Within SevenNet-0 (machine-learned potential), tetragonal CaFeO4 (I41/a, #88) is found to have a lowest optical phonon at the zone centre (negative if imaginary) of 72.92 cm⁻¹.
trigonal GeScSbSe (P3m1, #156) was studied in rVV10, where its lowest optical phonon at the zone centre (negative if imaginary) equals 19.75 cm⁻¹.